Simulation summary

orthorhombic strontium metatantalate in Pnma was studied in HSE06, where its calculated largest gap near EF equals 4.816 eV and its calculated energy gap between occupied and unoccupied states equals 4.816 eV. Experiment gives it a band gap of 4.4 eV (orthorhombic).
Within r2SCAN+D3(BJ)-ATM, a Ge_B center (site 2 of 2) in triclinic LiZnBO₃ in P1̄ (1 in every 8 substituted) is found to have a calculated largest gap near EF of 1.475 eV and a calculated energy gap between occupied and unoccupied states of 1.331 eV.
An As_Te center (site 2 of 4) in monoclinic Ge₇SSe₂Te₄ in Cm (1 in every 12 substituted) was studied in r2SCAN, where its calculated largest gap near EF equals 0.366 eV and its calculated energy gap between occupied and unoccupied states equals 0.000 eV.
A V_N⁰ center (site 1 of 5) in monoclinic Sc₃In₃Ga₂N₈ in C2/m (48 atoms per supercell) was studied in r2SCAN+rVV10, where its calculated largest gap near EF equals 1.314 eV and its calculated energy gap between occupied and unoccupied states equals 0.000 eV.